1. single H substituting for one O in amorphous Sn–Zn oxide of composition Sn:Zn = 2:1, charge state 0, H bonded to two Sn atoms (1.89 and 2.31 Å), closest O 2.54 Å away from H: DFT (r2SCAN) (remark: a learned potential made the glass) Bader charge of H -0.51 e